Computed values

reaction W(CH3C(CH2)(CH3)N)((CH3)3CN)(N(CH3)2)2* → W((CH3)3CN)(N(CH3)2)2* + CH3C(CH2)(CH3)N* on W(110); optB88-vdW//rev-vdW-DF2 (remark: this method puts whole depositions too far uphill); energy of reaction with all species adsorbed separately: -1.18 eV
amorphous SiO2 with 4.1 OH per nm², reaction O-H* + RuCp2 → O-Ru(C5H5)* + CpH (RuCp2 = bis(cyclopentadienyl)ruthenium), 1.45 nm² cell; rev-vdW-DF2//r2SCAN+rVV10 (remark: not checked against measurements; includes a surface proton's move; one patch of a glass that a learned potential made; the reference surface relaxed to a lower form; the slab has a lower form); final-state energy with products adsorbed, relative to reactants at infinite separation: 0.58 eV; ΔE_r for non-interacting reactants going to non-interacting products: 1.60 eV; byproduct desorption energy, E_des: 1.02 eV
hydrogenated amorphous silicon carbonitride (SiCN:H) with 39% H (modelled as Si36N22C28H54), reaction Si-CH3 + H2O → Si-OH + CH4 of one molecule with one Si-CH3 bond, at one 1.87 Å bond picked as typical, with the attacked Si bonded to 1 H and 3 C, and the leaving C to 3 H and 1 Si at angles of 105°, 113° and 114° to the bond; r2SCAN+rVV10 (remark: this method missed its lab check on reaction energies; the glass is a bond-switching model); reaction energy (relative to the gas-phase molecule and pristine glass, by-product in the gas phase, negative if exothermic): -1.27 eV
Pt(111) at a terrace loading of 8.4 F/nm², etch step *PtF5 + *F → PtF6(g) (the Pt is an adatom, and takes F from the terrace), 1.07 nm² cell; r2SCAN+rVV10 (remark: not checked against measurements; its electronic state is in doubt; the initial surface has a lower form); ΔE_r for forming the adsorbed products, before they desorb: -0.02 eV; reaction energy to the adsorbed product in its lowest form found: -0.44 eV
H/Si(001)-(2×1) (H on the remaining sites, one P at the other end of the first atom's dimer), reaction Cl* + H* → HCl(g) (recombinative desorption) at neighbouring atoms of two dimers in one row (Si-Cl and Si-H), no H on P, 2.36 nm² cell; HSE06-D3(BJ)//r2SCAN+rVV10 (remark: not checked against measurements); E_rxn to fully separated products: 3.21 eV
a-Al2O3 with an OH site density of 7.2 sites/nm², reaction O-H* + AlMe2(OiPr) → O-AlMe(OiPr)* + CH4 (AlMe2(OiPr) = isopropoxodimethylaluminium), 1.11 nm² cell; r2SCAN+rVV10 (remark: not checked against measurements; one patch of a glass that a learned potential made; the slab has a lower form); final-state energy with products adsorbed, relative to reactants at infinite separation: -3.39 eV; ΔE_r for non-interacting reactants going to non-interacting products: -3.25 eV; byproduct desorption energy, E_des: 0.13 eV
the reaction Ti(N(CH3)2)* → Ti* + N(CH3)2* on Si-terminated C54-TiSi2(111); optB88-vdW//rev-vdW-DF2 (remark: this method puts whole depositions too far uphill); energy of reaction with all species adsorbed separately: 0.50 eV
reaction Rh(C2H4)2(Cp)* + H* → Rh(C2H4)2* + CpH* on Al/Rh-terminated RhAl(110); optB88-vdW//rev-vdW-DF2 (remark: this method puts whole depositions too far uphill); energy of reaction with all species adsorbed separately: -1.50 eV